Li₆PO₅I (F-43m)
functional: SevenNet-0 (machine-learned potential)
longitudinal sound speed in the polycrystalline material: 5.465 km/s
aggregate shear-wave velocity VS: 3.097 km/s
Debye characteristic temperature from elastic data: 447.3 K

TiN (P-6m2), on the lattice of MoN
functional: DFT-PBEsol
longitudinal sound speed in the polycrystalline material: 9.107 km/s
aggregate shear-wave velocity VS: 5.412 km/s
Debye characteristic temperature from elastic data: 830.5 K
experiment: unstrained TiN (B1, Fm-3m): Debye temperature 636 K (calorimetric, computed per mole of metal atoms, not per mole of all atoms, low-temperature specific heat); unstrained TiN (Fm-3m): longitudinal speed of sound 9.4 km/s (Brillouin scattering), transverse speed of sound 5.72 km/s (Brillouin scattering)

Mg₅Co₆Al (Immm)
functional: DFT-PBEsol
longitudinal sound speed in the polycrystalline material: 5.640 km/s
aggregate shear-wave velocity VS: 3.144 km/s
Debye characteristic temperature from elastic data: 441.3 K

La₂AgSi (Fm-3m)
functional: PET-OMAD-S (machine-learned potential)
longitudinal sound speed in the polycrystalline material: 3.386 km/s
aggregate shear-wave velocity VS: 1.277 km/s
Debye characteristic temperature from elastic data: 147.1 K